Sc$_{2}$MoMn(1 1 0) surface (P4mm), film 4.3 angstroms in thickness / r2SCAN+rVV10 / density of states within about 0.2 eV of the Fermi energy: 1.422 states/eV per atom
Sr$_{2}$FeNiO$_{6}$ (Fm$\bar{3}$m), neutral point defect Va$_\text{Ni}$, supercell of 40 atoms / HSE06 / density of states within about 0.4 eV of the Fermi energy: 0.323 states/eV per atom / net spin magnetic moment per cell: 16.34 Bohr magnetons / highest spin magnetic moment among all atomic sites: 3.306 Bohr magnetons
VNi$_{5}$In (P4/mmm), neutral point defect In$_\text{V}$, supercell of 28 atoms / SOGGA11 / density of states within about 0.4 eV of the Fermi energy: 0.656 states/eV per atom
TiCu2Ga (Fm-3m) / mBEEF / density of states within about 0.4 eV of the Fermi energy: 0.390 states/eV per atom
TlSbTeO6 (P312), (11-20) surface, 5.3 Å film / HSE06 / IP: 7.6 eV
Na6S2O9 (I4/mmm), neutral S vacancy, 34-atom cell / HSE06 / avg. 1NN radial relaxation around the defect (+ outward, − inward): -0.214 angstrom / maximum atomic displacement in the host lattice: 0.215 angstrom
Ca$_{2}$RhPdN (P4/mmm), neutral point defect Va$_\text{Pd}$, supercell of 40 atoms / r²SCAN (remark: doubtful: the result may have an error that comes from the set-up or the analysis) / avg. 1NN radial relaxation around the defect (+ outward, − inward): 0.017 angstrom
KZnP(11$\bar{2}$0) surface (P6$_{3}$/mmc), film 10.1 angstroms in thickness / GAM / conduction band minimum below the vacuum level: 2.6 eV
RhAsTe (P2$_{1}$3) / HSEsol / calculated minimum direct band gap: 1.327 eV
LaOH (F$\bar{4}$3m), point defect N$_\text{O}$, 1-in-8 replacement / r²SCAN / net spin magnetic moment per cell: 1 Bohr magnetons / highest spin magnetic moment among all atomic sites: 0.704 Bohr magnetons
ordered InP$_{0.5}$As$_{0.5}$ (P4/mmm), point defect Se$_\text{As}$, 1-in-8 replacement / PET-OMAD-S (machine-learned potential) / energy of substitution: -1.0 eV
ordered Cd$_{0.2}$Zn$_{0.8}$Se$_{0.4}$Te$_{0.6}$ (R3m) / r²SCAN / formation energy from the elements: -0.6 eV per atom
Hf2PtGa2 (C2/m) / SevenNet-l3i5 (machine-learned potential) (remark: without LO-TO splitting) / maximum zone-center phonon frequency (no LO-TO splitting): 232 cm-1
Nb$_{3}$As$_{2}$P (Imm2) / PBEsol / min. optical phonon freq. at Γ (imag. as negative): 118.9 cm-1
half-Heusler HfRhAs (F$\bar{4}$3m), point defect Y$_\text{Hf}$, 1-in-8 replacement / rSCAN (remark: doubtful: it includes the strain energy of another functional's geometry) / energy of substitution: 0.2 eV
SrCuO$_{6}$I (P312), neutral point defect H$_\text{i}$, pure-element reservoirs, 27-atom supercell / HSE06 (remark: doubtful: two programs disagree under PBEsol) / E$_{form}$: -1.4 eV